bare ruthenium (0001) substrate, band of the in-plane vibration of H bonded to three Ru (2 modes per cell) at the reacting site before the step Cl* + H* → HCl (earlier: HCl dissociates at a bond to H), 1.0 nm² cell by r²SCAN+rVV10 (remark: such values missed their lab check in r2SCAN+rVV10) -> harmonic freq. (intensity-weighted avg.) 802 cm⁻¹, harmonic vibrational frequency upon H-to-D isotopic substitution 567 cm⁻¹
AlN(10-10) fully covered with Al–NH2 and N–H groups (one adsorbate per top-layer Al or N), band of the rock of NH2 bonded to Al (mixed with the Al-N stretch of NH2 bonded to Al; 4 modes per cell) at the reacting site before the step N-H* + Hf(NMe2)4 → N-Hf(NMe2)3* + HNMe2, 0.9 nm² cell by DFT-PBEsol (remark: less sure, as it couples to atoms that were held) -> harmonic freq. (intensity-weighted avg.) 729 cm⁻¹
(0001) face of beta-Si3N4 carrying 6.0 NH2 sites and 6.0 NH sites per nm², band of the Mo-C stretch of C bonded to Mo and O (the higher in wavenumber of 2 such; one mode per cell) at the reacting site after the step Mo(CO)6 → Mo(CO)5* + CO, 1.5 nm² cell by rev-vdW-DF2 (remark: such values missed their lab check in r2SCAN+rVV10; the product may have lower forms) -> ω_harm 469 cm⁻¹
hydroxylated monoclinic HfO2(-111), with 2.3 terminal OH and 2.3 bridging OH per nm², band of the Hf-O stretch of OH bonded to Hf (one mode per cell) at the reacting site before the step O-H* + MoO2Cl2 → O-MoO2Cl* + HCl, 1.3 nm² cell by rev-vdW-DF2 (remark: such values missed their lab check in r2SCAN+rVV10; less sure, as it couples to atoms that were held) -> ω_harm 517 cm⁻¹
bare molybdenum (110) substrate, band of the umbrella of CH3 bonded to C (one mode per cell) at the reacting site after the step EtSH → SEt* + H* (EtSH dissociates at a bond to H), 1.1 nm² cell by r²SCAN+rVV10 (remark: such values missed their lab check in r2SCAN+rVV10; the product may have lower forms) -> ω_harm 1390 cm⁻¹
otherwise H-covered Ge(001)-2×1, with its top layer of Si, band of the bend of SiH bonded to two Ge (the higher in wavenumber of 2 such; one mode per cell) at the reacting site after the step Cl* + H* → HCl(g) (with both atoms from the first of two neighbouring top atoms that aren't dimerised (SiH-Cl and SiH-H); each site atom also has an outer H), 2.6 nm² cell by DFT-PBEsol (remark: the product may have lower forms) -> ω_harm 600 cm⁻¹
otherwise hydrogen-terminated Si(110) surface, band of the Si-H stretch of SiH bonded to Ge and two Si (one mode per cell) at the reacting site after the step Cl* + H* → HCl(g) (at two bonded surface atoms (Ge-Cl and Ge-H)), 1.3 nm² cell by DFT-PBEsol (remark: the product may have lower forms) -> ω_harm 2061 cm⁻¹
amorphous SiO2 with 4.1 OH/nm², band of the umbrella of CH3 bonded to Si (one mode per cell) at the reacting site after the step O-H* + SiMe2(NMe2)2 → O-SiMe(NMe2)2* + CH4, 1.5 nm² cell by rev-vdW-DF2 (remark: such values missed their lab check in r2SCAN+rVV10; one small patch, and a learned potential made the glass; the product may have lower forms) -> ω_harm 1249 cm⁻¹
4H-silicon carbide, phosphorus–nitrogen defect pair (P_Si–N_i), 4H polytype, charge 0, Cs symmetry, local vibrational mode: the 3rd highest of 3, mostly of atoms other than the defect's N and P, in a phonon gap by RPBE at r²SCAN's lattice (remark: its lab check passed, but had no case like this) -> harmonic vibrational wavenumber 668 cm⁻¹
cubic diamond (carbon), arsenic–hydrogen defect pair (As_C–H_i), charge 0, C3v symmetry, local vibrational mode: the highest of 2, mainly a stretch of As-H by RPBE at r²SCAN's lattice -> harmonic vibrational wavenumber 2726 cm⁻¹
gaseous MnBr2⁺, quintet, cation of: manganese dibromide by ωB97X-D3(BJ) -> harmonic frequency 1 of 3 (lowest to highest) 78 cm⁻¹, harmonic frequency 2 of 3 (lowest to highest) 260 cm⁻¹, harmonic frequency 3 of 3 (lowest to highest) 286 cm⁻¹
hexagonal gallium nitride, substitutional phosphorus impurity at the gallium site (P_Ga), charge +2, C3v symmetry, local vibrational mode: the 3rd highest of 5, mainly a stretch of N-P by DFT-r2SCAN (remark: may lie within the host's longitudinal optical band) -> harmonic vibrational wavenumber 783 cm⁻¹, harmonic vibrational frequency with one ¹⁴N atom 1.70 Å from the defect's P replaced by ¹⁵N 769 cm⁻¹
hydroxylated α-Al2O3(0001) slab bearing 15.3 bridging OH per square nanometer of surface, band of the O-H stretch of hydrogen-bonded OH bonded to two Al and Hf (2 modes per cell) at the reacting site after the step O-H* + HfI4 → O-HfI3* + HI, 1.4 nm² cell by rev-vdW-DF2 (remark: such values missed their lab check in r2SCAN+rVV10; the product may have lower forms) -> harmonic freq. (intensity-weighted avg.) 3197 cm⁻¹
gaseous SbHBr, name: bromohydridoantimony by ωB97X-D3(BJ) -> harmonic frequency 1 of 3 (lowest to highest) 273 cm⁻¹, harmonic frequency 2 of 3 (lowest to highest) 638 cm⁻¹, harmonic frequency 3 of 3 (lowest to highest) 1997 cm⁻¹
gaseous VCl2⁻, quintet, anion of: vanadium dichloride by ωB97X-D3(BJ) -> harmonic frequency 1 of 4 (lowest to highest) 34 cm⁻¹, harmonic frequency 2 of 4 (lowest to highest) 77 cm⁻¹, harmonic frequency 3 of 4 (lowest to highest) 259 cm⁻¹, harmonic frequency 4 of 4 (lowest to highest) 369 cm⁻¹
IGZO [No. 10], silicon–vacancy defect pair (Si_Ga–Vac_In), Ga and Zn ordered in rows, charge -2, C1 symmetry, local vibrational mode: the highest of 4, mainly a stretch of O-Si by RPBE at r²SCAN's lattice (remark: its lab check passed, but had no case like this) -> harmonic vibrational wavenumber 902 cm⁻¹
gaseous CdF2, name: cadmium difluoride by ωB97X-D3(BJ) -> harmonic frequency 1 of 4 (lowest to highest) 133 cm⁻¹, harmonic frequency 2 of 4 (lowest to highest) 135 cm⁻¹, harmonic frequency 3 of 4 (lowest to highest) 544 cm⁻¹, harmonic frequency 4 of 4 (lowest to highest) 645 cm⁻¹
H-terminated Si0.5Ge0.5(100)-(2×1) (one H per dimer atom), band of the torsion of CH3 bonded to N (mixed with the skeletal bend at Hf bonded to three N and Si; motion of the slab's own bonds; 4 modes per cell) at the reacting site after the step Si-H* + Hf(NMe2)4 → Si-Hf(NMe2)3* + HNMe2, 1.2 nm² cell by DFT-PBEsol (remark: one random arrangement of the alloy; the product may have lower forms) -> harmonic freq. (intensity-weighted avg.) 296 cm⁻¹
baddeleyite (zirconia), carbon–hydrogen defect pair (C_O–H_i), charge -1, at a 4-fold site of O, C1 symmetry, local vibrational mode: the 2nd highest of 2, a bend or wag of H across its bond to C by RPBE at r²SCAN's lattice (remark: the structure may be metastable in r2SCAN) -> harmonic vibrational wavenumber 980 cm⁻¹
InP(100)-(2×2), ending in P dimers with one H each, band of the bend of PH bonded to two In and P (the higher in wavenumber of 2 such; 4 modes per cell), 1.4 nm² cell by DFT-PBEsol -> harmonic freq. (intensity-weighted avg.) 714 cm⁻¹
magnesium oxide [No. 225], hydrogen–hydrogen defect pair (H_i–H_i), charge 0, C3v symmetry, local vibrational mode: the 2nd highest of 4, a hindered rotation of H2, far from harmonic, 2-fold degenerate by RPBE at r²SCAN's lattice (remark: the structure may be metastable in r2SCAN; the structure changed as it relaxed) -> harmonic vibrational frequency (78-site supercell, single k-point) 1574 cm⁻¹